Simulation summary

Calculations on Pb13O10Br6 (space group No. 15) with HSE06 yield a computed band gap of 2.94 eV.